Computed values

When an O atom (bonded to 4 Zn at 1.93 to 2.04 Å) in amorphous Ga-Zn-O with Ga:Zn = 1:5 (pristine structure from quench run 7) is calculated with HSE06 on r²SCAN geometries (remark: such values missed their lab check; a learned potential made the glass), the ¹⁷O quadrupole coupling constant (C_Q) is 2.57 MHz. When an O atom (bonded to 2 Ga and 1 Zn; 3.16 Å from the defect) at an O vacancy (charge +2; the missing O was bonded to 2 Ga and 1 Zn; nearest metals Ga at 2.0 Å, Ga at 2.4 Å, Zn at 2.9 Å, Ga at 3.0 Å and Zn at 3.7 Å) in amorphous Ga-Zn-O with Ga:Zn = 2:1 is calculated with LAK on r²SCAN geometries (remark: such values missed their lab check; a learned potential made the glass; includes a lasting rearrangement of the glass), the ¹⁷O quadrupole coupling constant (C_Q) is 5.45 MHz. When an O atom (bonded to 3 Ga; to 1 In and 2 Ga without the defect; 2.69 Å from the defect) at an O vacancy with one H 6.0 Å away (charge -1; as H on metal; the missing O was bonded to 1 In and 2 Ga; the metals nearest to the vacant site are In at 2.0 Å, Zn at 2.3 Å, Ga at 2.5 Å, Ga at 3.0 Å and In at 3.1 Å) in amorphous multicomponent oxide with In, Ga and Zn cations in a mole ratio of 2:3:1 is calculated with HSE06 on r²SCAN geometries (remark: such values missed their lab check; a learned potential made the glass; it may ionize in a larger cell; metals trap two of the electrons, and in HSE06 such forms are almost never as stable as charge +1), the ¹⁷O quadrupole coupling constant (C_Q) is 4.67 MHz. We ran HSE06 on r²SCAN geometries on an O atom (bonded to 1 In, 1 Ga and 1 Zn; 2.68 Å from the defect) at interstitial H (charge -1; as a hydroxyl; nearest metals Zn at 2.4 Å, Zn at 2.5 Å, Zn at 2.6 Å, Zn at 2.7 Å and In at 2.8 Å) in amorphous In-Ga-Zn oxide (In:Ga:Zn = 1:1:2) (remark: such values missed their lab check; a learned potential made the glass; it may ionize in a larger cell; metals trap two of the electrons, and in HSE06 such forms are almost never as stable as charge +1) and found that its ¹⁷O quadrupole coupling constant (C_Q) is -5.58 MHz. We ran HSE06 on r²SCAN geometries on an O atom (bonded to 2 In and 2 Zn; 2.58 Å from the defect) at interstitial H (charge -1; as H on metal; nearest metals Zn at 1.7 Å, Zn at 2.0 Å, In at 2.0 Å, In at 2.8 Å and Zn at 3.3 Å) in amorphous In-Zn-O with In:Zn = 1:2 (remark: such values missed their lab check; a learned potential made the glass; it may ionize in a larger cell; usually not the lowest form at this charge) and found that its ¹⁷O quadrupole coupling constant (C_Q) is -1.70 MHz. When an O atom (bonded to 3 In and 1 Zn; 3.98 Å from the defect) at an O vacancy (charge +2; the missing O was bonded to 1 In and 2 Zn; nearest metals Zn at 2.0 Å, In at 2.1 Å, Zn at 2.4 Å, Zn at 3.4 Å and Zn at 3.4 Å) in amorphous In-Zn-O with In:Zn = 1:1 is calculated with LAK on r²SCAN geometries (remark: such values missed their lab check; a learned potential made the glass; includes a lasting rearrangement of the glass), the ¹⁷O quadrupole coupling constant (C_Q) is -1.22 MHz. When an O atom (bonded to 4 In; 2.59 Å from the defect) at interstitial H (charge -1; as H on metal; nearest metals In at 1.9 Å, In at 1.9 Å, In at 2.5 Å, In at 3.1 Å and In at 3.4 Å) in amorphous In-Zn-O with In:Zn = 2:1 is calculated with HSE06 on r²SCAN geometries (remark: such values missed their lab check; a learned potential made the glass; the structure isn't a minimum in HSE06; usually not the lowest form at this charge; includes a lasting rearrangement of the glass), the ¹⁷O quadrupole coupling constant (C_Q) is 3.25 MHz. When an O atom (bonded to 1 Ga and 3 Zn; to 1 Ga and 2 Zn without the defect; 2.63 Å from the defect) at an O vacancy holding one H (charge -1; as H on metal; the missing O was bonded to 1 In, 1 Ga and 1 Zn; nearest metals Zn at 2.2 Å, Ga at 2.2 Å, In at 2.5 Å, Ga at 2.8 Å and Zn at 3.1 Å) in amorphous multicomponent oxide with In, Ga and Zn cations in a mole ratio of 1:4:1 is calculated with r2SCAN (remark: such values missed their lab check; a learned potential made the glass; it may ionize in a larger cell; metals trap two of the electrons, and in HSE06 such forms are almost never as stable as charge +1), the ¹⁷O quadrupole coupling constant (C_Q) is -2.25 MHz and the electric field gradient asymmetry parameter is 0.22. We ran HSE06 on r²SCAN geometries on an O atom (bonded to 2 Ga and 2 Zn; 2.86 Å from the defect) at an O vacancy holding one H (charge +1; as H on metal; the missing O was bonded to 3 In and 1 Zn; nearest metals Zn at 1.9 Å, In at 2.1 Å, In at 2.2 Å, In at 2.8 Å and Zn at 3.0 Å) in amorphous In-Ga-Zn oxide (In:Ga:Zn = 5:1:3) (remark: such values missed their lab check; a learned potential made the glass) and found that its ¹⁷O quadrupole coupling constant (C_Q) is 1.58 MHz. We ran r2SCAN on an O atom (bonded to 2 In and 1 Ga; 3.96 Å from the defect) at interstitial H (charge -1; as H on metal; nearest metals Ga at 1.5 Å, Ga at 2.7 Å, Ga at 2.8 Å, Ga at 2.9 Å and Ga at 3.1 Å) in amorphous In-Ga-O with In:Ga = 1:5 (remark: such values missed their lab check; a learned potential made the glass; usually not the lowest form at this charge) and found that its ¹⁷O quadrupole coupling constant (C_Q) is -3.78 MHz and its electric field gradient asymmetry parameter is 0.30. When an O atom (bonded to 3 Ga; 3.78 Å from the defect) at interstitial H (charge +1; as a hydroxyl; nearest metals Ga at 2.4 Å, Ga at 2.4 Å, In at 2.8 Å, In at 2.9 Å and Ga at 3.0 Å) in amorphous In-Ga-O with In:Ga = 1:1 is calculated with r2SCAN (remark: such values missed their lab check; a learned potential made the glass; includes a lasting rearrangement of the glass), the ¹⁷O quadrupole coupling constant (C_Q) is 5.24 MHz and the electric field gradient asymmetry parameter is 0.42. We ran r2SCAN on an O atom (bonded to 3 In and 1 Ga; 2.52 Å from the defect) at interstitial H (charge -1; as a hydroxyl; nearest metals Zn at 2.3 Å, In at 2.6 Å, In at 2.6 Å, Zn at 2.9 Å and In at 3.0 Å) in amorphous In-Ga-Zn oxide (In:Ga:Zn = 4:1:1) (remark: such values missed their lab check; a learned potential made the glass; it may ionize in a larger cell; metals trap two of the electrons, and in HSE06 such forms are almost never as stable as charge +1; the sign means little, as η is near 1) and found that its ¹⁷O quadrupole coupling constant (C_Q) is -2.76 MHz and its electric field gradient asymmetry parameter is 0.96. We ran HSE06 on r²SCAN geometries on an O atom (bonded to 4 In; 3.48 Å from the defect) at interstitial H (charge +1; as a hydroxyl; nearest metals Ga at 2.2 Å, In at 2.6 Å, In at 3.0 Å, Ga at 3.1 Å and In at 3.2 Å) in amorphous In-Ga-O with In:Ga = 3:1 (remark: such values missed their lab check; a learned potential made the glass) and found that its ¹⁷O quadrupole coupling constant (C_Q) is -2.20 MHz. We ran r2SCAN on an O atom (bonded to 2 In and 2 Zn; 2.85 Å from the defect) at an O vacancy (charge +2; the missing O was bonded to 1 In and 3 Zn; nearest metals Zn at 2.2 Å, Zn at 2.2 Å, Zn at 2.3 Å, In at 2.4 Å and Zn at 3.0 Å) in amorphous multicomponent oxide with In, Ga and Zn cations in a mole ratio of 1:3:6 (remark: such values missed their lab check; a learned potential made the glass; includes a lasting rearrangement of the glass) and found that its ¹⁷O quadrupole coupling constant (C_Q) is -2.35 MHz and its electric field gradient asymmetry parameter is 0.63. We ran r2SCAN on an O atom (bonded to 1 In and 2 Ga at 1.83 to 2.16 Å) in amorphous In-Ga-O with In:Ga = 1:2 (pristine structure from quench run 4) (remark: such values missed their lab check; a learned potential made the glass) and found that its ¹⁷O quadrupole coupling constant (C_Q) is 5.03 MHz and its electric field gradient asymmetry parameter is 0.11. We ran HSE06 on r²SCAN geometries on an O atom (bonded to 2 In and 2 Zn at 2.02 to 2.23 Å) in amorphous In-Zn-O with In:Zn = 1:5 (pristine structure from quench run 4) (remark: such values missed their lab check; a learned potential made the glass) and found that its ¹⁷O quadrupole coupling constant (C_Q) is 2.47 MHz. When an O atom (bonded to 3 Ga; 3.32 Å from the defect) at an O vacancy (charge 0; the missing O was bonded to 3 Ga; nearest metals Ga at 1.4 Å, Ga at 1.7 Å, Ga at 2.3 Å, Ga at 3.3 Å and Ga at 3.4 Å) in amorphous Ga2O3 is calculated with r2SCAN (remark: such values missed their lab check; a learned potential made the glass; includes a lasting rearrangement of the glass), the ¹⁷O quadrupole coupling constant (C_Q) is 5.54 MHz and the electric field gradient asymmetry parameter is 0.24. We ran LAK on r²SCAN geometries on an O atom (bonded to 2 Ga and 1 Zn; 3.41 Å from the defect) at interstitial H (charge +1; as a hydroxyl; nearest metals Zn at 2.4 Å, Ga at 2.4 Å, Zn at 2.5 Å, Zn at 2.7 Å and Ga at 2.9 Å) in amorphous Ga-Zn-O with Ga:Zn = 1:2 (remark: such values missed their lab check; a learned potential made the glass) and found that its ¹⁷O quadrupole coupling constant (C_Q) is 5.22 MHz. When an O atom (bonded to 1 In and 2 Ga at 1.83 to 2.17 Å) (the lower in coupling of 2 such) in amorphous multicomponent oxide with In, Ga and Zn cations in a mole ratio of 1:2:1 (pristine structure from quench run 5) is calculated with HSE06 on r²SCAN geometries (remark: such values missed their lab check; a learned potential made the glass), the ¹⁷O quadrupole coupling constant (C_Q) is 5.58 MHz. When an O atom (bonded to 2 Ga and 2 Zn at 1.92 to 2.35 Å) in amorphous Ga-Zn oxide (Ga:Zn = 1:1) (defect-free, quenched sample 5) is calculated with HSE06 on r²SCAN geometries (remark: such values missed their lab check; a learned potential made the glass), the ¹⁷O quadrupole coupling constant (C_Q) is -2.28 MHz. We ran HSE06 on r²SCAN geometries on an O atom (bonded to 2 In and 2 Zn at 1.92 to 2.21 Å) in non-crystalline InGaZnO₄ formed by cooling at 3 kelvin per picosecond (pristine structure from quench run 6) (remark: such values missed their lab check; a learned potential made the glass) and found that its ¹⁷O quadrupole coupling constant (C_Q) is 2.39 MHz. We ran HSE06 on r²SCAN geometries on an O atom (bonded to 4 In; 3.87 Å from the defect) at an O vacancy holding one H (charge +1; as H on metal; the missing O was bonded to 2 In and 2 Zn; nearest metals Zn at 1.9 Å, In at 2.2 Å, In at 2.3 Å, Zn at 2.7 Å and In at 3.8 Å) in amorphous In-Zn-O with In:Zn = 5:1 (remark: such values missed their lab check; a learned potential made the glass) and found that its ¹⁷O quadrupole coupling constant (C_Q) is 2.52 MHz. We ran HSE06 on r²SCAN geometries on an O atom (bonded to 2 In, 1 Ga and 1 Zn at 1.88 to 2.62 Å) in amorphous multicomponent oxide with In, Ga and Zn cations in a mole ratio of 3:2:1 (pristine structure from quench run 4) (remark: such values missed their lab check; a learned potential made the glass) and found that its ¹⁷O quadrupole coupling constant (C_Q) is 3.32 MHz. We ran HSE06 on r²SCAN geometries on an O atom (bonded to 2 In and 2 Zn; 3.93 Å from the defect) at an O vacancy with one H 2.6 Å away (charge -1; as H on metal; the missing O was bonded to 2 In and 2 Zn; the metals nearest to the vacant site are In at 1.6 Å, In at 1.9 Å, Zn at 2.6 Å, Zn at 2.7 Å and Zn at 2.9 Å) in amorphous multicomponent oxide with In, Ga and Zn cations in a mole ratio of 5:1:6 (remark: such values missed their lab check; a learned potential made the glass; it may ionize in a larger cell; metals trap two of the electrons, and in HSE06 such forms are almost never as stable as charge +1) and found that its ¹⁷O quadrupole coupling constant (C_Q) is -3.07 MHz. We ran LAK on r²SCAN geometries on an O atom (bonded to 3 Ga; 3.16 Å from the defect) at an O vacancy (charge +2; the missing O was bonded to 2 Ga and 1 Zn; nearest metals Ga at 1.6 Å, Ga at 2.4 Å, Zn at 2.8 Å, Ga at 3.4 Å and Ga at 3.6 Å) in amorphous Ga-Zn-O with Ga:Zn = 5:1 (remark: such values missed their lab check; a learned potential made the glass) and found that its ¹⁷O quadrupole coupling constant (C_Q) is 5.29 MHz. When an O atom (bonded to 1 In, 1 Ga and 2 Zn at 1.88 to 2.35 Å) in amorphous multicomponent oxide with In, Ga and Zn cations in a mole ratio of 1:1:4 (pristine structure from quench run 6) is calculated with HSE06 on r²SCAN geometries (remark: such values missed their lab check; a learned potential made the glass; the sign means little, as η is near 1), the ¹⁷O quadrupole coupling constant (C_Q) is -3.10 MHz. We ran r2SCAN on an O atom (bonded to 3 In and 1 Zn; 2.66 Å from the defect) at an O vacancy with one H 4.0 Å away (charge -1; as H on metal; the missing O was bonded to 2 In and 2 Zn; the metals nearest to the vacant site are Ga at 1.6 Å, In at 1.6 Å, Zn at 2.1 Å, Ga at 3.2 Å and Zn at 3.4 Å) in amorphous multicomponent oxide with In, Ga and Zn cations in a mole ratio of 3:1:1 (remark: such values missed their lab check; a learned potential made the glass; it may ionize in a larger cell; metals trap two of the electrons, and in HSE06 such forms are almost never as stable as charge +1) and found that its ¹⁷O quadrupole coupling constant (C_Q) is 3.17 MHz and its electric field gradient asymmetry parameter is 0.44. We ran r2SCAN on an O atom (bonded to 5 In; to 3 In without the defect; 3.09 Å from the defect) at interstitial H (charge -1; as a hydroxyl; nearest metals In at 2.4 Å, In at 2.5 Å, In at 2.7 Å, In at 2.9 Å and In at 2.9 Å) in a-In₂O₃ (remark: such values missed their lab check; a learned potential made the glass; it may ionize in a larger cell; metals trap two of the electrons, and in HSE06 such forms are almost never as stable as charge +1; includes a lasting rearrangement of the glass) and found that its ¹⁷O quadrupole coupling constant (C_Q) is -1.42 MHz and its electric field gradient asymmetry parameter is 0.68. We ran HSE06 on r²SCAN geometries on an O atom (bonded to 3 In and 1 Ga at 1.87 to 2.23 Å) in amorphous multicomponent oxide with In, Ga and Zn cations in a mole ratio of 2:1:3 (pristine structure from quench run 3) (remark: such values missed their lab check; a learned potential made the glass) and found that its ¹⁷O quadrupole coupling constant (C_Q) is 3.56 MHz. When an O atom (bonded to 4 Zn; 3.52 Å from the defect) at interstitial H (charge -1; as a hydroxyl; nearest metals Zn at 2.3 Å, Zn at 2.4 Å, Zn at 2.5 Å, Zn at 2.5 Å and Zn at 2.5 Å) in amorphous In-Zn-O with In:Zn = 1:3 is calculated with HSE06 on r²SCAN geometries (remark: such values missed their lab check; a learned potential made the glass; it may ionize in a larger cell; metals trap two of the electrons, and in HSE06 such forms are almost never as stable as charge +1), the ¹⁷O quadrupole coupling constant (C_Q) is 1.68 MHz. When an O atom (bonded to 4 In at 2.09 to 2.30 Å) (the higher in coupling of 2 such) in amorphous multicomponent oxide with In, Ga and Zn cations in a mole ratio of 10:1:1 (pristine structure from quench run 6) is calculated with r2SCAN (remark: such values missed their lab check; a learned potential made the glass), the ¹⁷O quadrupole coupling constant (C_Q) is 2.91 MHz and the electric field gradient asymmetry parameter is 0.21.